DFT results

We ran PBEsol on SrBaSTe [R3m] and found that its calculated E<sub>g</sub> (direct) is 1.931 eV.
When Sn<sub>2</sub>S<sub>3</sub>Se [C2/m] (biaxially strained by +2% in the (001) plane, cell otherwise fixed) is calculated with rev-vdW-DF2, the calculated E<sub>g</sub> (direct) is 0.772 eV.
We ran RS-DDH on MgLi<sub>2</sub>Br<sub>4</sub> [Cmmm] and found that its calculated E<sub>g</sub> (direct) is 6.852 eV.
We ran HSE06 on BiScO<sub>3</sub> [Cc] (-0.75% [001] uniaxial strain) and found that its calculated E<sub>g</sub> (direct) is 3.898 eV.
We ran vdW-DF-C09 on an atomically thin sheet of ZnI<sub>2</sub> and found that its calculated E<sub>g</sub> (direct) is 2.416 eV.
When stannite-type InMn<sub>2</sub>CuSe<sub>4</sub> [I-42m] (+0.5% [110] uniaxial strain) is calculated with PBEsol, the calculated E<sub>g</sub> (direct) is 0.802 eV.
When GaB<sub>5</sub>N<sub>4</sub>P<sub>2</sub> [P-6m2] is calculated with LDA, the calculated E<sub>g</sub> (direct) is 0.980 eV.
We ran HSE06 on InB<sub>3</sub>N<sub>2</sub>P<sub>2</sub> [Pmm2] (biaxially strained by +3% in the (010) plane, cell otherwise fixed) and found that its calculated E<sub>g</sub> (direct) is 0.840 eV and its optical transition energy (median) is 2.783 eV.